Simulation summary

| Compound | Case | Theory | Remark | Result |
|---|---|---|---|---|
| low-density amorphous InGaZnO₄ (4.75 g/cm³) | In atom (neighbours O at 2.09, 2.16, 2.18, 2.22, 2.24 and 2.35 Å; nearest metal Zn at 3.05 Å; 4.38 Å from the defect) at an O vacancy (charge +1; the missing O was bonded to 3 In; nearest metals In at 2.0 Å, In at 2.3 Å, In at 2.4 Å, Ga at 3.3 Å and Ga at 3.7 Å) | LAK on r2SCAN geometries | a learned potential made the glass; this form is never the stable one in HSE06 | net s spin on the atom (in its PAW sphere) 0.001 electrons; net p spin on the atom (in its PAW sphere) -0.001 electrons; net d spin on the atom (in its PAW sphere) 0.000 electrons |
| In-Ga-Zn oxide (amorphous, 1:2:1 metal atomic ratio) | Ga atom (neighbours O at 1.82, 1.83 and 1.87 Å; nearest metal Ga at 2.95 Å; 1.88 Å from the defect) at an O vacancy (charge +1; the missing O was bonded to 3 Ga; nearest metals Ga at 1.7 Å, Ga at 1.9 Å, Ga at 2.6 Å, Ga at 3.4 Å and Zn at 3.4 Å) | LAK on r2SCAN geometries | a learned potential made the glass; this form is never the stable one in HSE06 | net s spin on the atom (in its PAW sphere) 0.052 electrons; net p spin on the atom (in its PAW sphere) 0.074 electrons; net d spin on the atom (in its PAW sphere) 0.010 electrons |
| In-Ga-Zn oxide (amorphous, 1:1:4 metal atomic ratio) | Zn atom (neighbours O at 1.90, 1.92 and 1.94 Å; nearest metal Zn at 2.91 Å; 2.16 Å from the defect) at an O vacancy (charge +1; the missing O was bonded to 1 In, 1 Ga and 1 Zn; nearest metals In at 1.9 Å, Zn at 2.2 Å, Ga at 2.8 Å, Zn at 3.1 Å and Zn at 3.3 Å) | DFT-r2SCAN | a learned potential made the glass; it may ionize in a larger cell; this form is never the stable one in HSE06 | net s spin on the atom (in its PAW sphere) 0.007 electrons; net p spin on the atom (in its PAW sphere) 0.005 electrons; net d spin on the atom (in its PAW sphere) 0.005 electrons |
| amorphous oxide of Ga and Zn in the atomic ratio 1:5 | Ga atom (neighbours O at 1.84, 1.90 and 1.92 Å; H at 1.57 Å; nearest metal Zn at 2.81 Å; 1.57 Å from the defect) at an O vacancy holding one H (charge 0; as H on metal; the missing O was bonded to 1 Ga and 2 Zn; nearest metals Ga at 1.6 Å, Zn at 2.1 Å, Zn at 2.9 Å, Zn at 3.1 Å and Zn at 3.5 Å) | DFT-r2SCAN | a learned potential made the glass; this form is never the stable one in HSE06 | net s spin on the atom (in its PAW sphere) 0.001 electrons; net p spin on the atom (in its PAW sphere) 0.005 electrons; net d spin on the atom (in its PAW sphere) 0.000 electrons |
| amorphous Ga-Zn oxide (Ga:Zn = 1:2) | O atom (neighbours Ga at 1.84 Å (which has 3 O), Zn at 1.88 Å (4 O), Zn at 1.88 Å (4 O); 3.22 Å from the defect) at an O vacancy holding one H (charge 0; as H on metal; the missing O was bonded to 3 Ga; nearest metals Ga at 1.7 Å, Ga at 1.9 Å, Ga at 2.1 Å, Zn at 2.6 Å and Zn at 3.4 Å) | DFT-r2SCAN | a learned potential made the glass; it may ionize in a larger cell; this form is never the stable one in HSE06 | net s spin on the atom (in its PAW sphere) 0.006 electrons; net p spin on the atom (in its PAW sphere) 0.055 electrons |
| In-Ga-Zn oxide (amorphous, 1:1:2 metal atomic ratio) | Zn atom (neighbours O at 1.89, 1.92 and 1.97 Å; nearest metal Zn at 2.69 Å; 2.05 Å from the defect) at an O vacancy holding one H (charge 0; as H on metal; the missing O was bonded to 2 In and 2 Zn; nearest metals In at 1.9 Å, Zn at 2.0 Å, Zn at 2.2 Å, In at 2.7 Å and Zn at 3.5 Å) | HSE06 on r2SCAN geometries | a learned potential made the glass; this form is never the stable one in HSE06 | net s spin on the atom (in its PAW sphere) -0.001 electrons; net p spin on the atom (in its PAW sphere) 0.008 electrons; net d spin on the atom (in its PAW sphere) 0.012 electrons |